Calculated properties

Within HSE06+D3(BJ), VReSe4 in Cm (at 4 GPa) is found to have a volume of 17.6 Å³ per atom.
Within r2SCAN, O6 Ru1 Sc1 Sr2 in P4/mmm (ordering with P4/mmm symmetry, 33% of pairs unlike) is found to have a volume of 12.8 Å³ per atom.